First-principles data

r²SCAN on HSE06 geometries gives an iridium atom occupying a hafnium lattice site in monoclinic hafnium(IV) oxide (charge 0, spin 1/2, about C1 symmetry, nucleus: O with 1 Ir at 2.09 Å and 3 Hf at 2.17 to 2.29 Å, 2.09 Å from the atom with the most spin) (remark: in a test radical the isotropic part was over 25% off the all-electron value) a ¹⁷O hyperfine coupling (Axx + Ayy + Azz)/3 of -15.2 MHz and a ¹⁷O anisotropic HFCC A_aniso (A∥ = A_iso + 2A_aniso) of -7.53 MHz.
DD-PBE0 on HSE06 geometries gives a complex of hydrogen in an interstitial position and hydrogen in an interstitial position in theta-aluminum(III) oxide (charge -1, spin 1/2, about C1 symmetry, nucleus: O with 3 Al at 1.77 to 1.88 Å, 2.26 Å from the atom with the most spin) (remark: this charge is never the stable one) a ¹⁷O hyperfine coupling (Axx + Ayy + Azz)/3 of -36.8 MHz, a ¹⁷O anisotropic HFCC A_aniso (A∥ = A_iso + 2A_aniso) of -6.51 MHz, a quadrupolar coupling constant χ of oxygen-17 of 2.97 MHz and a Voronoi spin population of the atom of 0.037 electrons.